Calculations on Au2CuSn3 in P-3m1 with optB88-vdW yield a formation enthalpy of -0.04 eV atom⁻¹.
Calculations on TiMoN$_{2}$ in P-3m1 with PBE yield a formation enthalpy of -0.99 eV atom⁻¹.